First-principles data

compound	symmetry	system	functional	E_vac − EF [eV]
Sc5Si3	P6_3/mcm	(10-11) facet, terminated by a half layer of Sc over Si, Sc, ScSi, Sc, Si and 2 Sc	r²SCAN	3.2
Ga4Sm9	I4/m	(100) facet, terminated by a half layer of Sm over Sm and SmGa	r²SCAN	3.3
Os4SmB4	P4_2/n	(110) facet, terminated by B over Os	r²SCAN	5.2
In3Ag2PdLa3	P-62m	(11-20) facet, terminated by 2 In over PdAg2	r²SCAN	4.0